DFT results

Calculations on Ta2WVS8 in P3m1 with rev-vdW-DF2 yield a maximum atom-resolved spin moment of 0.802 μB. With DFT-HSE06, we obtain for MnIn2SnO6 in R3 (+3% biaxial strain in the (10-10) plane) a maximum atom-resolved spin moment of 4.590 μB.